Calculated properties

r²SCAN, against HSE06's band edges predicts that a F interstitial in monoclinic lutetium hafnate (Lu₂Hf₂O₇) (C2/m, no. 12) has a defect's acceptor level, above the valence-band top of 1.74 eV and a defect's deepest level, from the nearer band edge of 1.74 eV.

r²SCAN, against HSE06's band edges predicts that Cu at the Be position in tetragonal BeSnP₂ (I-42d, no. 122) has a defect's acceptor level, above the valence-band top of 0.51 eV and a defect's deepest level, from the nearer band edge of 0.51 eV.